Compound; Space group; System; Theory; Remark; Result
SrPdSi3; I4mm; Sn substituting for Si (5-fold site), 1 in 27; SevenNet-l3i5 (machine-learned potential); -; substitution energy 0.24 eV
(100)-oriented beta-ZrSi surface; Cmcm, orthorhombic; film 5.6 angstroms in thickness; AM05; doubtful: it includes the strain energy of another functional's geometry; surface energy 2.57 J/m2
NdSc3O8; Cm, monoclinic; -; HSE06; -; mean electron effective mass 1.78 m_e
(110)-oriented MgHfZrPd surface; P4mm, tetragonal; film 13.8 angstroms in thickness; HSE06; -; density of states within about 0.2 eV of the Fermi level 0.629 states/eV per atom
ordered Ge2.75Si0.25C; Pm, monoclinic; neutral germanium vacancy (site 5 of 11), vs. pure elements, 48 atoms/cell; HSE06; doubtful: it includes the strain energy of another functional's geometry; formation energy 0.54 eV
Yb3Cu4Si4; C2/m, monoclinic; arsenic substitutional on silicon (6-fold site), sublattice concentration 1/12; r²SCAN; doubtful: two programs disagree under PBEsol; density of states within about 0.4 eV of the Fermi level 3.342 states/eV per atom
ScCuO2; -; (11-20)-oriented film, roughly 10 angstroms thick; HSE06; -; ionization energy 4.89 eV
La6BiSe5; C2/m, monoclinic; chlorine substitutional on selenium (site 1 of 3), sublattice concentration 1/15; HSE06; -; density of states within about 0.4 eV of the Fermi level 0.461 states/eV per atom